DFT results

a-InGaO (In:Ga = 1:2), O atom (bonded to 1 In and 2 Ga at 1.86 to 2.17 Å), pristine, quenched model 1 | LAK on r²SCAN geometries (remark: such values missed their lab check; a learned potential made the glass) | oxygen-17 quadrupolar coupling C_Q -4.23 MHz
a-InGaZnO (In:Ga:Zn = 1:2:1), O atom (bonded to 2 In and 2 Ga; 3.93 Å from the defect) at an O vacancy (charge 0; the missing O was bonded to 1 In, 2 Ga and 1 Zn; nearest metals Ga at 1.6 Å, In at 1.7 Å, Ga at 2.5 Å, Zn at 2.6 Å and In at 3.8 Å) | LAK on r²SCAN geometries (remark: such values missed their lab check; a learned potential made the glass; the sign means little, as η is near 1) | oxygen-17 quadrupolar coupling C_Q -2.20 MHz
a-InGaZnO (In:Ga:Zn = 2:1:1), O atom (bonded to 3 In and 1 Ga; to 2 In and 1 Ga without the defect; 2.71 Å from the defect) at interstitial H (charge -1; as a hydroxyl; nearest metals Ga at 2.5 Å, Ga at 2.6 Å, In at 2.7 Å, In at 2.7 Å and In at 2.8 Å) | DFT (r2SCAN) (remark: such values missed their lab check; a learned potential made the glass; metals trap two of the electrons, and in HSE06 such forms are almost never as stable as charge +1; includes a lasting rearrangement of the glass) | oxygen-17 quadrupolar coupling C_Q -2.17 MHz | EFG tensor asymmetry 0.27
a-InGaZnO (In:Ga:Zn = 4:1:1), O atom (bonded to 3 In and 1 Zn at 1.94 to 2.27 Å), pristine, quenched model 4 | HSE06 on r²SCAN geometries (remark: such values missed their lab check; a learned potential made the glass) | oxygen-17 quadrupolar coupling C_Q 2.30 MHz
low-density amorphous InGaZnO4 (5.24 g/cm³), O atom (bonded to 1 In, 1 Ga and 1 Zn at 1.80 to 2.17 Å) (the lower in coupling of 2 such), pristine, quenched model 6 | LAK on r²SCAN geometries (remark: such values missed their lab check; a learned potential made the glass; the sign means little, as η is near 1) | oxygen-17 quadrupolar coupling C_Q 4.11 MHz
a-GaZnO (Ga:Zn = 5:1), O atom (bonded to 4 Ga; to 3 Ga without the defect; 2.34 Å from the defect) at interstitial H (charge -1; as H on metal; nearest metals Ga at 1.7 Å, Ga at 2.0 Å, Ga at 2.2 Å, Ga at 2.7 Å and Ga at 2.9 Å) | DFT (r2SCAN) (remark: such values missed their lab check; a learned potential made the glass; usually not the lowest form at this charge) | oxygen-17 quadrupolar coupling C_Q -2.89 MHz | EFG tensor asymmetry 0.85
amorphous In-Zn oxide (In:Zn = 1:1), O atom (bonded to 4 In; 3.49 Å from the defect) at interstitial H (charge +1; as a hydroxyl; nearest metals Zn at 2.3 Å, Zn at 2.5 Å, In at 2.7 Å, Zn at 2.7 Å and In at 2.9 Å) | LAK on r²SCAN geometries (remark: such values missed their lab check; a learned potential made the glass; includes a lasting rearrangement of the glass) | oxygen-17 quadrupolar coupling C_Q -0.76 MHz
a-InGaZnO (In:Ga:Zn = 3:1:1), O atom (bonded to 3 In and 1 Ga; 2.85 Å from the defect) at interstitial H (charge +1; as a hydroxyl; nearest metals In at 2.4 Å, In at 2.5 Å, In at 2.6 Å, Ga at 3.1 Å and In at 3.1 Å) | HSE06 on r²SCAN geometries (remark: such values missed their lab check; a learned potential made the glass; the sign means little, as η is near 1) | oxygen-17 quadrupolar coupling C_Q 1.53 MHz
amorphous In-Ga oxide (In:Ga = 1:5), O atom (bonded to 2 In and 2 Ga; 3.64 Å from the defect) at an O vacancy (charge 0; the missing O was bonded to 3 Ga; nearest metals Ga at 1.5 Å, Ga at 1.6 Å, Ga at 2.3 Å, In at 3.1 Å and Ga at 3.4 Å) | DFT (r2SCAN) (remark: such values missed their lab check; a learned potential made the glass; the sign means little, as η is near 1) | oxygen-17 quadrupolar coupling C_Q -1.93 MHz | EFG tensor asymmetry 0.93
a-InGaZnO (In:Ga:Zn = 5:1:3), O atom (bonded to 2 In and 1 Ga; 2.43 Å from the defect) at an O vacancy holding two H (charge 0; as two H on metals; the missing O was bonded to 3 In and 1 Ga; nearest metals Ga at 1.9 Å, In at 2.3 Å, In at 2.3 Å, In at 2.4 Å and In at 3.5 Å) | DFT (r2SCAN) (remark: such values missed their lab check; a learned potential made the glass) | oxygen-17 quadrupolar coupling C_Q 5.17 MHz | EFG tensor asymmetry 0.46
a-InZnO (In:Zn = 2:1), O atom (bonded to 3 In; 2.95 Å from the defect) at an O vacancy holding one H (charge +1; as H on metal; the missing O was bonded to 3 In; nearest metals In at 2.0 Å, In at 2.1 Å, In at 2.8 Å, In at 3.3 Å and In at 3.7 Å) | DFT (r2SCAN) (remark: such values missed their lab check; a learned potential made the glass) | oxygen-17 quadrupolar coupling C_Q -5.62 MHz | EFG tensor asymmetry 0.61
a-InZnO (In:Zn = 1:3), O atom (bonded to 2 In and 2 Zn at 1.92 to 2.24 Å), pristine, quenched model 2 | r²SCAN with semicore states (remark: such values missed their lab check; a learned potential made the glass) | oxygen-17 quadrupolar coupling C_Q 1.90 MHz